We ran r2SCAN+rVV10 on one CH4 molecule on free-standing graphene with a ten-atom hole (two fused rings) whose 8 rim atoms each carry one H (in its physisorption well) and found that its maximum displacement magnitude u_max among sheet atoms is 0.21 Å and its net spin magnetic moment μs is 0.00 μB.
We ran r2SCAN+rVV10 on one HF molecule on free-standing monolayer h-BN with a triangular nine-atom hole (six B and three N) whose 9 rim atoms each carry one H (in its physisorption well on the way in) and found that its maximum displacement magnitude u_max among sheet atoms is 0.39 Å and its net spin magnetic moment μs is 0.00 μB.